DFT results

According to HSE06 on r2SCAN geometries, 3C-SiC (space group F-43m) doped with 1.5×10²¹ cm⁻³ B occupying 3.12% of the C sites (periodic dopants in the neutral charge state, lattice vectors of the r2SCAN-relaxed undoped host, spin-orbit effects omitted) (remark: not checked against measurements; its carriers are neither clearly free nor bound) has a shift of the conduction band edge on doping (aligned at the host's cores) of 0.067 eV, a spectral weight kept by the conduction band edge of 99 %, a share of the conduction band edge on B of 1.1 % and a spin splitting of the conduction band edge (minority minus majority) of 0.005 eV.
According to PW6B95-D3(BJ)//ωB97X-D3(BJ), the product complex of the gas-phase protolysis Ti(N(CH3)2)4 + CH3OH → Ti(N(CH3)2)3(CH3O) + HN(CH3)2 (total electron spin 0) (remark: not checked against measurements) has an enthalpy at 298 K relative to the separated reactants of -98.6 kJ/mol.
According to HSE06 + Boltzmann transport with a constant mean free path, CuHf4P (space group P4/mcc) (relaxed using the r2SCAN functional) (remark: the same calculation in r2SCAN missed its lab check) has an ordinary weak-field Hall coefficient at 295 K (negative if electron-like) (field along a) of 2.72 ×10⁻¹⁰ m³/C, an ordinary weak-field Hall coefficient at 295 K (negative if electron-like) (field along c) of 0.502 ×10⁻¹⁰ m³/C and an ordinary weak-field Hall coefficient at 295 K (negative if electron-like) (averaged over directions) of 1.98 ×10⁻¹⁰ m³/C.
At the HSE06 on r2SCAN geometries level, an O atom (bonded to 1 Ga and 3 Zn; 2.52 Å from the defect) at an O vacancy holding one H (charge -1; as H on metal; the missing O was bonded to 1 Ga and 3 Zn; nearest metals Zn at 1.4 Å, Zn at 1.4 Å, Zn at 1.6 Å, Zn at 3.4 Å and Zn at 3.4 Å) in amorphous InGaZnO_x (In/Ga/Zn molar ratio 1/3/6) (remark: such values missed their lab check; a learned potential made the glass; metals trap two of the electrons, and in HSE06 such forms are almost never as stable as charge +1; the sign means little, as η is near 1) shows a quadrupole coupling C_Q of ¹⁷O of 3.42 MHz.
At the r2SCAN+rVV10 level, the etch step (*Si)3SiCl + Cl2(g) → (*Si)2SiCl2 + *SiCl (Cl2 breaking the Si-Si back bond) on Si(111) with one H on each top Si atom (cell area 1.15 nm²) (remark: this method missed its lab check on barriers; a lower path may exist) shows an activation barrier (from the adsorbed state) of 1.01 eV, a transition-state energy (relative to the separated reactants) of 0.78 eV and an overall barrier (largest rise from any state to a later one) of 1.01 eV.
At the r2SCAN with HSE06 band edges level, interstitial Si in HfZrO4 (space group P21) (an ordered alloy, with the pure elements as reservoirs) (remark: a lower state may be missing; an unsure finite-size correction; not checked against measurements) shows a formation energy with Fermi level in mid gap of 1.45 eV and a most stable charge with Fermi level in mid gap of 4 e.
According to LAK + Boltzmann transport with a constant mean free path, B6BaNi12 (space group R-3m) (relaxed using the r2SCAN functional) (remark: the same calculation in r2SCAN missed its lab check; a component's sign depends on the scattering that is assumed) has an ordinary weak-field Hall coefficient at 295 K (negative if electron-like) (field along a) of -1.59 ×10⁻¹⁰ m³/C, an ordinary weak-field Hall coefficient at 295 K (negative if electron-like) (field along c) of 0.580 ×10⁻¹⁰ m³/C and an ordinary weak-field Hall coefficient at 295 K (negative if electron-like) (averaged over directions) of -0.870 ×10⁻¹⁰ m³/C.
According to HSE06 (relaxed in HSE06), fluorine incorporated in place of oxygen in an amorphous oxide of In, Ga and Zn in the atomic ratio 1:3:2 (O site, defect-free cell: d(O–Ga) = 1.84, 2.01 Å, d(O–Zn) = 1.98, 2.16 Å) (remark: a learned potential made the glass; not checked against measurements; one site in one model) has a reaction energy of filling the O vacancy (negative if favourable) (from ½F2, charge 0 when empty and +1 when filled, Fermi level at the conduction band minimum) of -3.76 eV and a reaction energy of filling the O vacancy (negative if favourable) (from ½F2, charge +2 when empty and +1 when filled, Fermi level at the conduction band minimum) of -3.98 eV.